DFT results

RPBE predicts that the Wᵢ-Vac_Si associate in NiSi₂ (space group Fm3̄m, cubic) (in a hole beside the vacant site) (remark: not checked against measurements; the real crystal may never be dilute in its defects) has a formation energy relative to the W_Si substitution of -0.74 eV, a relative formation energy of W (most stable site = 0) under extreme Ni-rich conditions, at which a native defect forms at no energy cost of 0.00 eV, a relative formation energy of W (most stable site = 0) under extreme Si-rich conditions, at which a native defect forms at no energy cost of 1.53 eV and a defect formation energy relative to the lowest-energy W site, with chemical potentials halfway between their extremes of 0.55 eV.